compound; functional; Re-O distance (new bond in the first product) [Å]; Re-O Mayer bond order (new bond in the first product); Hirshfeld charge on the Re in the first product [e]; H-Cl distance (new bond in the second product) [Å]; H-Cl Mayer bond order (new bond in the second product)
gas-phase reaction ReCl5 + CH3OH → Re(CH3O)Cl4 + HCl; ωB97X-D3(BJ); 1.81; 1.25; 0.53; 1.28; 0.99